Simulation summary

DFT-LDA run on monoclinic silver scandium aluminum oxide (Ag3Sc2AlO6) (space group C2/m, no. 12) finished: electron effective mass = 0.57 m0
DFT (PBEsol) run on orthorhombic Rb2PdCl3I (space group Amm2, no. 38) finished: electron effective mass = 0.83 m0
MVS run on tetragonal MgTl2SiTe4 (space group I-42m, no. 121) finished: electron effective mass = 0.52 m0
r2SCAN meta-GGA run on monoclinic In4AlP2Sb3 (space group C2, no. 5) finished: electron effective mass = 0.05 m0